DFT results

crystal, symmetry, method, remark, mixing enthalpy with respect to R3m BaTiO3 and R3m PbTiO3 [meV atom⁻¹]
barium lead titanium oxide BaPbTi2O6, R3m, PET-OMat-S+D3(BJ) (machine-learned potential), doubtful: the cell and its end members may not have kept one structure, 0.808